Task: estimate the HSE06 hybrid DFT result for B on Si's site next to interstitial Mn in diamond cubic Si [Fd-3m] (charge 0, spin 2, about Cs symmetry, nucleus: Si with 4 Si at 2.36 to 2.41 Å and 1 Mn at 2.76 Å, 2.76 Å from the atom with the most spin).
Answer: integrated spin magnetization in the atom's Voronoi volume 0.021 electrons, spin-up minus spin-down s occupation in the atom's PAW sphere 0.002 electrons, Np↑ − Np↓ in the atom's PAW sphere 0.009 electrons and integrated d spin density inside the atomic PAW sphere 0.001 electrons